Calculated properties

[r²SCAN+U] FeV2O6 (iron vanadium oxide) in C2/c, temperature: 300: four-phonon scattering fraction for heat-carrying modes at 300 K from the Boltzmann transport equation with r2SCAN+U = 21.7 %, phonon mean free path at 50% cumulative lattice thermal conductivity at 300 K (BTE, r2SCAN+U) = 5.6 nm
[r2SCAN] Cs2ZnTiO4 in P21: bulk modulus K = 45 GPa
[r2SCAN] Ba2PtO3 in Immm: V/N = 17.6 Å³/atom
[BSE on r²SCAN] (NO)F·3HF in R3: oxygen K-edge XANES linear dichroic signal = 14.79 Mb, E_CBM − E_peak for the first O K-edge XANES peak (BSE) = 8.1 eV
[r²SCAN+rVV10] V2O5 (vanadium oxide) in P4_2/mbc: calculated density = 3.13 g/cm^3, formation energy with respect to competing phases = 36 meV per atom, cohesive energy = 5.92 eV per atom; vs experiment: V2O5 (Pmmn): cohesive energy 5.56 eV per atom; V2O5 (orthorhombic, Pmmn): density 3.35 g/cm³ (theoretical density)
[HSE06] Mg2Si5O12 in I222: computed E_gap = 6.80 eV
[r2SCAN] Co2B (cobalt boride) in I4/mcm, (211) surface: E_surf = 2.61 J/m²
[r2SCAN] SrCaNb2O6 (strontium calcium niobium oxide) in Pmn2_1: transparency bandwidth above the lowest plasmon energy = 2.71 eV, width of the energy window where the principal components of Re ε differ in sign = 0.00 eV, chroma √(a*² + b*²) = 65, lightness L* = 46, CIE a* = 53, CIE 1976 colour parameter b* = 37
[r2SCAN] Ba4SrGe2N6(11-2) slab in Cc: E_surf = 0.69 J/m²
[r2SCAN] Sr4La4Al6WSiO24 in R3: V/N = 11.0 Å³/atom
[r2SCAN] WO3 (tungsten oxide) in R3m: formation energy from the elements = -2.30 eV per atom; vs experiment: WO3 (monoclinic, P21/c): formation enthalpy -842.7 kJ/mol (298 K)
[r2SCAN] α2-Ti3Al(30-31) slab: E_surf = 2.19 J/m²
[r²SCAN+rVV10] Tl2SiS4 in P-1: formation energy from the elements = -0.57 eV per atom
[r²SCAN0] Rb2HfO3 (rubidium hafnium oxide) in P2_1: clamped-ion dielectric permittivity ε(∞) = 2.58, lowest optical phonon frequency ω_opt(Γ) = 17 cm^-1, highest Γ-point phonon frequency including LO–TO splitting = 818 cm^-1
[r2SCAN] YTh4N5 (yttrium thorium nitride) in R-3m: G-modulus = 94 GPa, Young's modulus of elasticity = 240 GPa
[strained cells' stresses (r²SCAN+rVV10)] InGeSe in R-3m: longitudinal modulus used as AMSET input = 62 GPa
[r2SCAN] Cr3Tc2C4 (chromium technetium carbide) in R3m, (0001) surface, NM calculation: E_surf = 2.77 J/m²
[r2SCAN] Ba3Al2Si3 (barium aluminum silicide) in Cmcm: principal EFG component Vzz at Al = 0.70 10²¹ V/m², asymmetry parameter of the electric field gradient at the aluminum site = 0.24, ²⁷Al quadrupolar coupling constant = 2.48 MHz
[Eliashberg theory (on r²SCAN's linear response, with PBEsol's spin-orbit correction)] 1T-SiTe2 in P-3m1: relative spread of the superconducting gap over the Fermi surface (r2SCAN, with any SOC correction) = 26 %, clean-limit λL (r2SCAN, SOC-corrected where applicable) = 84 nm, clean-limit coherence length (r2SCAN, with any SOC correction) = 92 nm, λep⟨(ħω)²⟩ in r²SCAN, including any correction for spin–orbit coupling = 220 meV², logarithmic average phonon frequency ω_log in r2SCAN, including any spin-orbit correction = 10.3 meV
[r²SCAN+DMFT at 600 K with no U on the anions, paramagnetic, from the conductivity under 0.5 eV] ScTiN2 (scandium titanium nitride) in R-3m, double counting: following, bands: r2scan, kelvin: 600, wavelength: 633: ħω_p (DMFT, σ(ω) integrated from 0 to 0.5 eV) = 5.54 eV
[r2SCAN] TaWN (tantalum tungsten nitride) in P4/nmm: magnetic moment = 0.00 μB per atom
[r2SCAN] Ni3ZnGaGe (nickel zinc gallium germanide) in P-6m2: formation energy from the elements = -0.25 eV per atom
[r²SCAN+rVV10] HfBiSb (hafnium bismuth antimonide) in P4/nmm: formation energy from the elements = -0.29 eV per atom
[PBEsol] Y3SnB (yttrium tin boride) in Pm-3m: calculated density = 5.40 g/cm^3, formation energy with respect to competing phases = 94 meV per atom, DOS at EF = 0.31 per eV per atom
[r2SCAN] LiMgTi2VC2O3 in R3m, spin-orbit: if heavy: electrical resistivity due to phonon scattering at 300 K along the least resistive direction = 51.65 μΩ·cm, ρ_max/ρ_min over crystal directions = 407.73, Ziman resistivity ρe-ph at T = 77 K (r²SCAN plus SOC correction, if any) = 5.49 μΩ·cm, temperature coefficient of the phonon-limited resistivity at 300 K (r2SCAN, with any spin-orbit correction) = 0.443 % per K, τ_Drude (300 K, r2SCAN, SOC-corrected where applicable) = 9.2 fs, unscreened free-carrier plasma energy (r2SCAN meta-GGA, any SOC correction included) = 2.62 eV
[DD-r²SCANH with spin-orbit coupling] GaAlSe3 (gallium aluminum selenide) in Pnma: Eg^dir − Eg (DD-r2SCANH) = 0.01 eV
[r2SCAN] MgZn3O4 in P3m1: formation energy from the elements = -1.94 eV per atom
[r²SCAN+rVV10] zinc-blende InAs in F-43m: formation energy from the elements = -0.36 eV per atom; vs experiment: formation enthalpy -58.6 kJ/mol (298 K)
[r²SCAN+U] GdNi14O16 in P4/mmm: formation energy from the elements = -1.35 eV per atom
[r2SCAN] Ta2CN in P63/mmc: formation energy from the elements = -0.95 eV per atom
[r²SCAN+rVV10] Na2Sr2N in P-3m1, (0001) surface: E_surf = 0.35 J/m²
[r²SCAN+rVV10] Mg3H4O in P-3m1, (0001) surface: E_surf = 0.11 J/m²